Simulation summary

Al<sub>3</sub>Se<sub>2</sub>S, 2D sheet / r²SCAN / mean nearest-neighbour distance 2.390 Å / separation of the outermost nuclei along the surface normal 4.929 Å / cell length a 3.694 Å / lattice parameter b 19.17 Å / Al–neighbour distance averaged over the 4 closest atoms 2.448 Å
InGaSTe(100) surface (space group Pmn2<sub>1</sub>), 6.1 Å film / HSE06@PBE / conduction band minimum below the vacuum level 4.71 eV
WTaS<sub>4</sub> (space group P-3m1), neutral tantalum vacancy, 48-atom cell / PBE+D3(BJ) / avg. 1NN radial relaxation around the defect (+ outward, − inward) 0.023 Å / max. displacement of host atoms 0.069 Å
AsSbBrCl<sub>2</sub>I<sub>3</sub>, 2D sheet / MS2 (remark: doubtful) / conduction band minimum below the vacuum level 3.84 eV